According to r2SCAN, orthorhombic YFe6Co6 (space group Immm) has an enthalpy of formation of -0.10 eV per atom.
According to r2SCAN, monoclinic SrAlNbO5 (space group C2/c) has an enthalpy of formation of -3.22 eV per atom.
At the r2SCAN level, orthorhombic FeRu5Ga6 (space group Immm) shows an enthalpy of formation of -0.32 eV per atom.
At the r2SCAN+rVV10 level, monoclinic SrHgRe2O8 (space group C2/m) shows an enthalpy of formation of -1.92 eV per atom.
According to r2SCAN, Sr2RhIrO6 (space group C2/m) has an enthalpy of formation of -1.86 eV per atom.
According to r2SCAN+rVV10, monoclinic La4As3S (space group P2/c) has an enthalpy of formation of -2.02 eV per atom.
At the r2SCAN+rVV10 level, tetragonal HfP2S8 (space group P-4n2) shows an enthalpy of formation of -0.65 eV per atom.
According to r2SCAN+rVV10, KBrCl2 (space group P21/c) has an enthalpy of formation of -1.26 eV per atom.